## Co$_{2}$Ni$_{2}$PdPt$_{5}$ [P2/m, monoclinic], uniaxial strain ε = -2% along [100]
HSE06 results
calculated VBM–CBM gap: 0.00 eV

## GeBiSbTe4 [Cm]
r2SCAN+rVV10 results
calculated VBM–CBM gap: 0.38 eV
experiment: GeBiSbTe4 (trigonal, R-3m): band gap 0.2 eV

## FGaS [P3m1, trigonal]
DD-r2SCANH results
calculated VBM–CBM gap: 5.69 eV

## Al$_{2}$Cu$_{4}$NiTi [Pmmm, orthorhombic], (010) biaxial strain, ε = -2%
HSE06 results
calculated VBM–CBM gap: 0.00 eV